Calculated properties

We ran GGA-PBE on orthorhombic CsLaAl₂Ge₂ (Pmm2) ((001) biaxial strain, ε = -1.2%) and found that its longest Al–neighbour distance in the first coordination sphere is 2.785 Å and its out-of-plane strain normal to (001) is 0.860 %.
When monoclinic GaAl₂ (C2/c) (at 16 GPa) is calculated with GGA-PBEsol, the longest Al–neighbour distance in the first coordination sphere is 2.753 Å and the change in cell volume is -14.01 %.
We ran GGA-PBEsol on monoclinic TiNbAl₆ (C2/m) ((100) biaxial strain, ε = -3.6%) and found that its longest Al–neighbour distance in the first coordination sphere is 2.877 Å and its out-of-plane strain normal to (100) is 1.354 %.
We ran r2SCAN meta-GGA on La2LuAl3O9 (Cmmm) (at 3 GPa) and found that its longest Al–neighbour distance in the first coordination sphere is 1.886 Å and its change in cell volume is -1.332 %.
When Ga2AlInAsBi3 (Cm) (+1% uniaxial strain along [010]) is calculated with GGA-PBEsol, the longest Al–neighbour distance in the first coordination sphere is 2.834 Å and the average transverse strain is -0.314 %.
When orthorhombic Ti₃Al₅ (Pmmm) ([100] axis strained uniaxially by -2%) is calculated with GGA-PBEsol, the longest Al–neighbour distance in the first coordination sphere is 2.944 Å and the average transverse strain is 0.618 %.
When orthorhombic V₁₂AlSn₃ (Pmmm) ((100) biaxial strain, ε = +1.5%) is calculated with r2SCAN meta-GGA, the longest Al–neighbour distance in the first coordination sphere is 2.738 Å and the out-of-plane strain normal to (100) is -1.719 %.
We ran GGA-PBE on orthorhombic ordered Ga₀.₈Al₀.₂P (Imm2) ((001) biaxial strain, ε = -3.6%) and found that its longest Al–neighbour distance in the first coordination sphere is 2.350 Å and its out-of-plane strain normal to (001) is 3.061 %.
We ran GGA-PBEsol on Sb2RuAlO6 (C2/m) (at 6 GPa) and found that its longest Al–neighbour distance in the first coordination sphere is 1.937 Å and its change in cell volume is -3.783 %.
We ran GGA-PBE on monoclinic Be₅Fe₂Al₄ (C2/m) ((001) biaxial strain, ε = -1.2%) and found that its longest Al–neighbour distance in the first coordination sphere is 2.979 Å and its out-of-plane strain normal to (001) is 0.563 %.
When SrLuAl4Ge4 (P2/m) (+2.4% biaxial strain in the (001) plane) is calculated with GGA-PBE, the longest Al–neighbour distance in the first coordination sphere is 2.636 Å and the out-of-plane strain normal to (001) is -1.701 %.
We ran GGA-PBE on monoclinic ordered Sc₀.₈Al₀.₂N (C2/m) ((010) biaxial strain, ε = +3%) and found that its longest Al–neighbour distance in the first coordination sphere is 2.263 Å and its out-of-plane strain normal to (010) is -1.208 %.
When YScAl2N4 (Cmmm) (at 8 GPa) is calculated with GGA-PBE, the longest Al–neighbour distance in the first coordination sphere is 2.209 Å and the change in cell volume is -3.771 %.
We ran r2SCAN meta-GGA on orthorhombic Ti₂TaNbAl₁₂ (Pmmm) and found that its longest Al–neighbour distance in the first coordination sphere is 2.882 Å.
When orthorhombic Ga₂AlAs₃ (Imm2) ((001) biaxial strain, ε = -1.5%) is calculated with r2SCAN meta-GGA, the longest Al–neighbour distance in the first coordination sphere is 2.444 Å and the out-of-plane strain normal to (001) is 1.321 %.
When orthorhombic GaAlO₃ (Pmn2₁) is calculated with GGA-PBEsol, the longest Al–neighbour distance in the first coordination sphere is 1.805 Å.